Simulation summary

Crystal  Symmetry  Theory  Remark  Highest zone-center phonon frequency [cm⁻¹]
C30H36Br2N2O4  P-1  rVV10  doubtful: the cell isn't fully relaxed; without LO-TO splitting  3119
IrCoZn6  Pmm2  MACE-MPA-0 (machine-learned potential)  without LO-TO splitting  212
HfTaSe4  P-3m1  rVV10  without LO-TO splitting  237
ordered Hg₀.₇₅Zn₀.₂₅Se₀.₇₅Te₀.₂₅  Pmm2  DFT (r2SCAN)  without LO-TO splitting  189
lanthanum platinum germanide LaPt₃Ge  P4mm  HISS  without LO-TO splitting  289
ruthenium nickel silicide RuNi₂Si₄  R3̄m  DFT (PBEsol)  without LO-TO splitting  401
Al5N3As2  I4/mmm  DFT (PBEsol)  without LO-TO splitting  738
Ni-Pt-Cu-Al compound Ni₂PtCu₄Al₃  P3m1  MACE-MPA-0 (machine-learned potential)  without LO-TO splitting  359
Pd-Co-Ni compound PdCo₃Ni₃  R3m  SevenNet-0 (machine-learned potential)  without LO-TO splitting  289
CoSbS₃  C2/m  DFT (LDA)  without LO-TO splitting  375
Zn3SnSi2O8  C2/m  SevenNet-l3i5 (machine-learned potential)  without LO-TO splitting  882
Fe-Co-Tl compound Fe₄CoTl₅  P4/mmm  SevenNet-l3i5 (machine-learned potential)  without LO-TO splitting  164